{"formula": "BAs", "sg": "F-43m", "case": "antiphase boundary on (112), cell with two inequivalent boundaries, repeated every 30 Å", "xc": "r2SCAN", "remark": "not checked against measurements; an upper limit for either boundary, as the two edges lie on different ones", "calculated bandgap narrowing [eV]": 0.580}